First-principles data

## amorphous indium-gallium oxide (2:1 In:Ga), O atom (bonded to 4 In; to 4 In and 1 Ga without the defect; 3.95 Å from the defect) at interstitial H (charge -1; as a hydroxyl; nearest metals In at 2.4 Å, In at 2.5 Å, In at 2.5 Å, In at 2.6 Å and Ga at 3.0 Å)
DFT-r2SCAN results
remark: such values missed their lab check; a learned potential made the glass; metals trap two of the electrons, and in HSE06 such forms are almost never as stable as charge +1; includes a lasting rearrangement of the glass; the sign means little, as η is near 1
¹⁷O QCC (C_Q): -1.35 MHz
asymmetry parameter η of the electric field gradient tensor: 0.91